Calculated properties

| crystal | case | method | remark | quadrupole coupling C_Q of ¹⁷O [MHz] | field-gradient asymmetry η |
|---|---|---|---|---|---|
| amorphous InGaZnO4 of low density (5.53 g/cm³) | O atom (bonded to 1 In, 1 Ga and 1 Zn; 2.75 Å from the defect) at an O vacancy (charge +2; the missing O was bonded to 2 In and 1 Zn; nearest metals In at 2.2 Å, In at 2.4 Å, Zn at 2.6 Å, Zn at 3.7 Å and Zn at 3.7 Å) | r2SCAN meta-GGA | such values missed their lab check; a learned potential made the glass | 5.51 | 0.57 |